At the WC level, monoclinic Zr8C3N5 (No. 12) (C2/m atomic arrangement with 54% mixed pairs) (remark: doubtful: it includes the strain energy of another functional's geometry) shows a configurational energy (Cm ordering taken as zero) of -9.676 meV/atom. According to PBE, trigonal MgZnO2 (No. 156) has a configurational energy (Cm ordering taken as zero) of 1.485 meV/atom. At the PET-OMat-S+D3(BJ) (machine-learned potential) level, triclinic In2GaAlN4 (No. 1) (P1 atomic arrangement with 67% mixed pairs) shows a configurational energy (Cm ordering taken as zero) of -0.145 meV/atom. According to LDA, triclinic AlGa3As2Sb2 (No. 1) (P1 atomic arrangement with 42% mixed pairs) (remark: doubtful: it includes the strain energy of another functional's geometry) has a configurational energy (Cm ordering taken as zero) of -19.49 meV/atom. According to r²SCAN, monoclinic GaAlAs2 (No. 8) has a configurational energy (Cm ordering taken as zero) of -0.501 meV/atom. At the SCAN level, orthorhombic GaAl2Sb3 (No. 44) (remark: doubtful: it includes the strain energy of another functional's geometry) shows a configurational energy (Cm ordering taken as zero) of 0.215 meV/atom. At the MACE-MPA-0 (machine-learned potential) level, Pt3Se2Te4 (C2/m) (C2/m order with 39% unlike pairs) (remark: doubtful: it includes the strain energy of another functional's geometry) shows a configurational energy (Cm ordering taken as zero) of 1.225 meV/atom. According to r²SCAN, monoclinic Mo3W5N8 (No. 12) (remark: doubtful: it includes the strain energy of another functional's geometry) has a configurational energy (Cm ordering taken as zero) of 16.05 meV/atom. At the r²SCAN level, InGa2AlSb4 (P1) (P1 order with 56% unlike pairs) shows a configurational energy (Cm ordering taken as zero) of 0.869 meV/atom. At the GFN1-xTB (tight binding) level, monoclinic Ga3PAs2 (No. 8) (ordered Imm2 structure) shows a configurational energy (Cm ordering taken as zero) of -0.866 meV/atom. At the HSE03 level, triclinic Ge2Sb2Te5 (No. 2) (P-1 atomic arrangement with 61% mixed pairs) (remark: doubtful: it includes the strain energy of another functional's geometry) shows a configurational energy (Cm ordering taken as zero) of 9.257 meV/atom. According to PBEsol, Cd2SSe (Pmn21) has a configurational energy (Cm ordering taken as zero) of -0.952 meV/atom. At the PBE+D3(BJ) level, monoclinic In5NP3As (No. 9) (Cc atomic arrangement with 42% mixed pairs) shows a configurational energy (Cm ordering taken as zero) of -0.931 meV/atom. According to PBEsol, triclinic CdTaVO6 (No. 2) (P-1 atomic arrangement with 33% mixed pairs) has a configurational energy (Cm ordering taken as zero) of -13.45 meV/atom. At the rSCAN level, Al2PAs (R3m) (remark: doubtful: it includes the strain energy of another functional's geometry) shows a configurational energy (Cm ordering taken as zero) of 3.806 meV/atom. According to PBEsol, WMoN2 (Pnnm) (remark: doubtful: it includes the strain energy of another functional's geometry) has a configurational energy (Cm ordering taken as zero) of 5.407 meV/atom.